DFT results

1. TiRh7 (Fm-3m), +3% biaxial strain in the (001) plane, other dimensions held: HSE06 mean density of states in a window of roughly ±0.2 eV centred on E$_{F}$ 0.872 states/eV per atom, elastic strain energy 44.04 meV/atom, half-trace of the in-plane stress tensor (compression negative) 15.91 GPa
2. Rh$_{2}$GeSb (Pmc2$_{1}$): HSE06 mean density of states in a window of roughly ±0.2 eV centred on E$_{F}$ 0.116 states/eV per atom